DFT results

| Crystal | System | Theory | Remark | Doping-induced shift of the lowest level of the split conduction band edge (minority spin) [eV] | Spectral weight, lowest split CBM level (minority spin) [%] | Energy of the second-lowest minority-spin CBM-derived level relative to the undoped CBM [eV] | Spectral weight of the 2nd-lowest sublevel of the split CB edge for minority spin [%] |
|---|---|---|---|---|---|---|---|
| cubic SiC (3C, F-43m) with 3.12% of the carbon atoms replaced by gallium (1.5×10²¹ cm⁻³) | periodic neutral impurities, r2SCAN lattice of the undoped host, spin-orbit coupling neglected | HSE06 on r²SCAN geometries | not checked against measurements | -0.120 | 31 | 0.119 | 65 |
| P63mc 4H-SiC with 2.78% Al occupancy of the C sublattice (1.3×10²¹ cm⁻³) | r2SCAN cell dimensions of the dopant-free crystal, periodic neutral dopants, k site 4-fold coordinated by Si, local point group 3m, spin-orbit effects excluded | HSE06 on r²SCAN geometries | not checked against measurements; another form is close in energy, and other methods may prefer it | 0.026 | 53 | 0.167 | 41 |